{"compound": "a 5-atom Nb cluster on bare α-Al2O3(0001)", "system": "lowest heaped or upright form", "method": "r2SCAN+rVV10", "shortest Nb-Nb bond length in the cluster [Å]": 2.29, "shortest bond length to surface O [Å]": 2.13, "total Hirshfeld spin moment of the cluster [Bohr magnetons]": 1.0, "adhesion energy of the cluster to the support, without cluster relaxation energy (positive = attractive) [eV]": 7.48}